orthorhombic Ca2AgN (Cmcm) by PET-MAD-S 1.6 (machine-learned potential) -> compression modulus 53 GPa
orthorhombic Ni8Zn5HgGe2 (Cmmm) by PET-OMat-S (machine-learned potential) -> compression modulus 143 GPa
ScZrCoSi2 (C2/m) by MACE-MPA-0 (machine-learned potential) -> compression modulus 136 GPa
monoclinic Ca2ScAl2Se6 (C2) by PET-MAD-S 1.6 (machine-learned potential) -> compression modulus 53 GPa